First-principles data

[optB88-vdW//rev-vdW-DF2] reaction Ru(C2H5)Cp(CO)2* → Ru(C2H5)(CO)2* + (Cp)* on Ru(0001) precovered with 1.3 (Cp) per nm², A = 1.59 nm² (remark: the same calculation in rev-vdW-DF2 missed its lab check on clean surfaces' barriers; no saddle, and the path may rise further): energy of the proposed path's top above the adsorbed reactant = 0.28 eV, energy of the proposed path's top relative to the gas-phase reactant = -2.42 eV